DFT results

DFT (r2SCAN) run on orthorhombic Ta4WMo (Amm2) finished: density = 16.18 g/cm³, mean distance to the nearest neighbour = 2.737 Å, lattice constant a = 4.640 Å, lattice constant b = 3.245 Å, lattice constant c = 13.68 Å, mean distance from W to its 8 nearest neighbours = 2.790 Å
HSE06+D3(BJ) run on monoclinic SnGe5P6 (Cm) finished: density of states within about 0.4 eV of the Fermi level = 0.035 states/eV per atom
HSEsol run on tetragonal Ag2TlPO4 (I-42m) finished: calculated band gap = 3.1 eV
MACE-MPA-0 (machine-learned potential) run on rhombohedral Ga3BP4 (R3m) finished: bulk modulus = 87 GPa